First-principles data

the aqueous cleavage of the Si-H bond of SiH2(CH3)-H (a cluster model of hydrogen-rich SiC or SiCO) by HF2⁻, 3 further explicit waters, etchant at 1 mol/L, associative path
functional: PBE0-D3(BJ)/SMD//B3LYP-D4
remark: this method missed its lab check; in ωB97M-V/SMD it lies below a neighboring minimum, so is no barrier from that side
Gibbs energy change from the separated reactants to transition state 2 (Si–H bond scission accompanied by hydrogen transfer) at 25 °C: 73.0 kJ mol⁻¹

Si-O bond breaking by HF(aq) plus H3O⁺(aq) in SiGe modeled as a SiH2(GeH3)-OH cluster, 3 extra explicit H2O, [preassociated etchant] = 1 M, associative mechanism
functional: PBE0-D3(BJ)/SMD//B3LYP-D4
remark: this method missed its lab check; no saddle was found, so a constrained structure stands in for it
free energy of the second transition state (Si–O bond breaking) relative to the isolated reactants at 25 °C: 17.5 kJ mol⁻¹

Si–Si bond scission in Si(SiH3)2F-SiH3 (Si cluster model) by aqueous F⁻ in the presence of NH4⁺, 3 extra explicit H2O, [preassociated etchant] = 1 M, associative mechanism
functional: LC-ωPBE-D3(BJ)/SMD//B3LYP-D4
remark: this method missed its lab check; no saddle was found, so a constrained structure stands in for it
G(TS2) − G(separated reactants) for the Si–Si bond-breaking step at 25 °C: 94.5 kJ mol⁻¹

aqueous cleavage of the Si-Ge bond of SiH2-Ge on an edge of a ten-atom cage cut from silicon and capped with H, as on a (100) face, with Si elsewhere (a cluster model of SiGe) by F⁻, 3 added explicit waters, c(etchant) = 1 mol/L, along the associative path
functional: ωB97M-V/C-PCM//B3LYP-D4
remark: this method missed its lab check; no saddle was found, so a constrained structure stands in for it
free energy of the second transition state (Si–Ge bond breaking) relative to the isolated reactants at 25 °C: 59.0 kJ mol⁻¹

aqueous-phase B–O bond breaking in the B(OH)F-OSi(OH)3 borosilicate-glass cluster model by HF and HCl, 3 extra explicit H2O, [preassociated etchant] = 1 M, associative mechanism
functional: ωB97M-V/C-PCM//B3LYP-D4
remark: this method missed its lab check; in ωB97M-V/SMD it lies below a neighboring minimum, so is no barrier from that side
ΔG of TS2 vs. separated reactants (H transfer, 25 °C): 6.4 kJ mol⁻¹

Si-C bond oxidation of Si(OH)2F-CH2SiH3 (cluster model for SiC or SiCO) by aqueous H2SO5, microsolvated by 3 additional waters, 1 M etchant with its components preassociated, oxidation via a stepwise route
functional: ωB97M-V/C-PCM//B3LYP-D4
remark: this method missed its lab check; probably too high, as this functional overestimates saddles with a long O-O bond
Gibbs energy of the second transition state relative to the separated reactants (C-O forms, Si-C breaks, O-O breaks and 2 H transfers, 25 °C): 147.5 kJ/mol

acid-promoted hydrolysis of the Ge–N linkage in GeF3-NH2, a molecular model of surface-oxidised germanium nitride, by H3O⁺ in the aqueous phase, 3 added explicit waters, c(etchant) = 1 mol/L, along the associative path
functional: PBE0-D3(BJ)/SMD//B3LYP-D4
remark: this method missed its lab check; in ωB97M-V/SMD it lies below a neighboring minimum, so is no barrier from that side
ΔG of TS2 vs. separated reactants (H transfer, 25 °C): 3.6 kJ mol⁻¹

Si-N cleavage reaction in the SiN_x wet etch by aqueous HF (model cluster Si(NH2)2(OH)-NHSiH3), 2 added explicit waters, c(etchant) = 1 mol/L, along the associative path
functional: ωB97M-V/SMD//B3LYP-D4
remark: this method missed its lab check; in ωB97M-V/SMD it lies below a neighboring minimum, so is no barrier from that side
ΔG of TS2 vs. separated reactants (H transfer, 25 °C): -6.6 kJ mol⁻¹
ΔG(separated reactants → H-transfer TS3) at 25 °C: -8.8 kJ mol⁻¹
free energy of the fifth transition state (hydrogen transfer) with respect to the isolated reactants at 25 °C: -18.6 kJ mol⁻¹

splitting of the Zr–N bond of Zr(OH)3-NH2 (a molecular model of the oxidised surface of zirconium nitride) on reaction with HCl in water, route starting with metal binding of the new group, in 1 M pre-associated etchant with 3 extra explicit solvent waters
functional: ωB97M-V/SMD//B3LYP-D4
remark: this method missed its lab check; includes the metal's uptake of water; the metal may hold too few waters
relative free energy of the second TS (reference: separated reactants), Zr–O bond forming as the Zr–N bond breaks, 25 °C: -94.7 kJ mol⁻¹

H2SO5-induced Ge–Ge bond oxidation in a GeH(GeH3)(OH)-GeH3 cluster modeling elemental Ge under aqueous conditions, microsolvated by 3 additional waters, 1 M etchant with its components preassociated, oxidation via a stepwise route
functional: ωB97M-V/SMD//B3LYP-D4
remark: this method missed its lab check; in ωB97M-V/SMD it lies below a neighboring minimum, so is no barrier from that side
ΔG of TS2 vs. separated reactants (H transfer, 25 °C): 15.4 kJ mol⁻¹

Sc–O bond cleavage in ScCl2(H2O)-OSc(OH)2(H2O) (a cluster model of Sc2O3) by H3PO4 in aqueous solution, microsolvated by 3 extra waters, 1 mol/L etchant, metal binds the entering ligand first
functional: ωB97M-V/C-PCM//B3LYP-D4
remark: this method missed its lab check; in ωB97M-V/SMD it lies below a neighboring minimum, so is no barrier from that side; includes the metal's uptake of water; the metal may hold too few waters; forms with a further bridge, which can be much lower, were left out
ΔG of TS2 vs. separated reactants (H transfer, 25 °C): -141.5 kJ mol⁻¹

the aqueous cleavage of the Si-Br bond of Si(SiH3)3-Br (a cluster model of silicon after a halogen's etch) by acid hydrolysis with H3O⁺, 4 further explicit waters, etchant at 1 mol/L, associative path
functional: ωB97M-V/C-PCM//B3LYP-D4
remark: this method missed its lab check; in ωB97M-V/SMD it lies below a neighboring minimum, so is no barrier from that side; probably too high, as the hydronium must stay beside the bond
ΔG(separated reactants → TS2) for Si–Br bond cleavage with transfer of hydrogen at 25 °C: 56.6 kJ mol⁻¹

breaking of the Si-O bond of SiF2-O in ring SiF2O(SiH2O) (strained SiO2 cluster) by water, with H3PO4 assisting, in aqueous solution, 3 added explicit waters, c(etchant) = 1 mol/L, along the associative path
functional: ωB97M-V/C-PCM//B3LYP-D4
remark: this method missed its lab check; in ωB97M-V/SMD it lies below a neighboring minimum, so is no barrier from that side
Gibbs free energy of TS2 (Si–O bond cleavage with 2 H transfers) relative to the separated reactants at 25 °C: -31.0 kJ mol⁻¹

the aqueous cleavage of the Sn-O bond of Sn(OH)3-OSn(OH)3 (a cluster model of SnO2) by HO2⁻ (keeping its O-O bond), 3 further explicit waters, etchant at 1 mol/L, a path on which the metal first binds the new group
functional: ωB97M-V/SMD//B3LYP-D4
remark: this method missed its lab check; in ωB97M-V/SMD it lies below a neighboring minimum, so is no barrier from that side; includes the metal's uptake of water; the metal may hold too few waters; forms with a further bridge, which can be much lower, were left out
ΔG of TS2 vs. separated reactants (H transfer, 25 °C): -150.2 kJ mol⁻¹

Ta–O bond cleavage in TaO(OH)2-OTaO(OH)2 (a cluster model of Ta2O5) by HF2⁻ in aqueous solution, without additional explicit water molecules, etchant 1 mol L⁻¹, route in which the metal binds the incoming group first
functional: LC-ωPBE-D3(BJ)/SMD//B3LYP-D4
remark: this method missed its lab check; in ωB97M-V/SMD it lies below a neighboring minimum, so is no barrier from that side; includes the metal's uptake of water; the metal may hold too few waters; with so few waters the separated reactants lie too high, so the etchant seems too reactive; forms with a further bridge, which can be much lower, were left out
Gibbs free energy of TS2 (Ta–F bond formation with H transfer) relative to the separated reactants at 25 °C: -43.3 kJ mol⁻¹

splitting of Si(OH)3-OH at its Si-O bond by HF2⁻ dissolved in water, 6 added explicit waters, c(etchant) = 1 mol/L, along the associative path
functional: LC-ωPBE-D3(BJ)/SMD//B3LYP-D4
remark: this method missed its lab check; in ωB97M-V/SMD it lies below a neighboring minimum, so is no barrier from that side
ΔG of TS2 vs. separated reactants (H transfer, 25 °C): 36.1 kJ mol⁻¹

aqueous cleavage of the Si-Si bond of Si(OH)-Si at a corner of a ten-atom cage cut from silicon and capped with H, as on a (111) face (a cluster model of silicon) by water (helped by H3PO4), 3 added explicit waters, c(etchant) = 1 mol/L, along the associative path
functional: r²SCAN-D4/SMD//B3LYP-D4
remark: this method missed its lab check; no saddle was found, so a constrained structure stands in for it; in ωB97M-V/SMD it lies below a neighboring minimum, so is no barrier from that side
G(TS2) − G(separated reactants) for the Si–Si bond-breaking step at 25 °C: 94.2 kJ mol⁻¹

Si-Si bond cleavage in SiH2(SiH3)-SiH3 (a cluster model of silicon) by HF2⁻ in aqueous solution, 2 added explicit waters, c(etchant) = 1 mol/L, along the associative path
functional: DLPNO-CCSD(T)/CBS//B3LYP-D4 plus ωB97M-V/SMD solvation
remark: this method missed its lab check; in ωB97M-V/SMD it lies below a neighboring minimum, so is no barrier from that side
G(TS2) − G(separated reactants) for the Si–Si bond-breaking step at 25 °C: 100.2 kJ mol⁻¹

Si etch reaction in which HF(aq) and H3O⁺(aq) cleave the Si-Si bond of the model cluster SiH(SiH3)(OH)-SiH3, 3 extra explicit H2O, [preassociated etchant] = 1 M, associative mechanism
functional: r²SCAN-D4/SMD//B3LYP-D4
remark: this method missed its lab check; in ωB97M-V/SMD it lies below a neighboring minimum, so is no barrier from that side
ΔG of TS2 vs. separated reactants (H transfer, 25 °C): 57.1 kJ mol⁻¹

Ge–Ge bond rupture on HF2⁻ attack in aqueous medium (germanium represented by the cluster Ge(GeH3)(OH)2–GeH3), 1 M etchant, no further explicit water, associative path
functional: PBE0-D3(BJ)/SMD//B3LYP-D4
remark: this method missed its lab check; the vibrations don't confirm a saddle; with so few waters the separated reactants lie too high, so the etchant seems too reactive
G(TS2) − G(separated reactants) for the Ge–Ge bond-breaking step at 25 °C: 103.3 kJ mol⁻¹

the aqueous cleavage of the Al-O bond of Al(OH)2(H2O)-OSi(OH)3 (a cluster model of a silicate of Al) by acetic acid, 3 further explicit waters, etchant at 1 mol/L, a path on which the metal first binds the new group
functional: r²SCAN-D4/SMD//B3LYP-D4
remark: this method missed its lab check; in ωB97M-V/SMD it lies below a neighboring minimum, so is no barrier from that side; includes the metal's uptake of water; the metal may hold too few waters; forms with a further bridge, which can be much lower, were left out
ΔG of TS2 vs. separated reactants (H transfer, 25 °C): -21.7 kJ mol⁻¹

In–P oxidation by H2O2(aq) in InP modeled as the In(OH)2(H2O)-PH2 cluster, 1 M etchant, +3 explicit H2O, multi-step oxidation
functional: r²SCAN-D4/SMD//B3LYP-D4
remark: this method missed its lab check; includes the metal's uptake of water; the metal may hold too few waters
ΔG of TS2 vs. separated reactants (In–O formation, 25 °C): -323.4 kJ mol⁻¹
Gibbs energy of the second intermediate relative to the separated reactants (with the bond whole and a new group other than water on the metal after the oxidant has split, 25 °C): -337.8 kJ/mol
Gibbs free energy at 25 °C of the 3rd activated complex (In-O bond making plus 2 hydrogen transfers) minus that of the isolated reactants: -309.7 kJ mol⁻¹

Si-Si bond rupture of SiF2-Si under attack by HF (with H3O⁺) in aqueous solution, on an edge of a ten-atom cage of silicon with H caps, as on a (100) face (cluster model), 3 extra explicit H2O, [preassociated etchant] = 1 M, associative mechanism
functional: PBE0-D3(BJ)/SMD//B3LYP-D4
remark: this method missed its lab check; no saddle was found, so a constrained structure stands in for it
G(TS2) − G(separated reactants) for the Si–Si bond-breaking step at 25 °C: 105.2 kJ mol⁻¹

water attack on Si(OH)3-F with Si–F bond rupture in aqueous media, extra explicit H2O: 4, medium: pure water, mechanism: associative
functional: r²SCAN-D4/SMD//B3LYP-D4
remark: this method missed its lab check; in ωB97M-V/SMD it lies below a neighboring minimum, so is no barrier from that side
ΔG of TS2 vs. separated reactants (H transfer, 25 °C): 27.6 kJ mol⁻¹